Computed values

We ran r2SCAN on r2SCAN+rVV10 geometries on the reaction Hf-O + NH3 → Hf-NH2 + H-O of one molecule with one Hf-O bond in amorphous La2Hf2O7 (at one typical bond) (remark: barely checked against measurements; a learned potential made the glass; probably about 0.2 eV too low, to judge by coupled cluster on molecules; the search is unsure in glasses with a metal; the attacked bond doesn't fully break) and found that its energy of the activated complex relative to the free gas and the bare glass is 2.53 eV.